Calculated properties

| Compound | Symmetry | Case | Functional | Result |
|---|---|---|---|---|
| Ag2AsS3 | Imm2 | (100) plane strained biaxially by -4.5%, remaining dimensions unchanged | DFT (PBEsol) | strain energy per atom 33.67 meV per atom; mean biaxial stress (tension positive) -6.035 GPa |
| Pd2NbP2 | P-3m1 | - | AM05 | E_form -0.60 eV atom⁻¹ |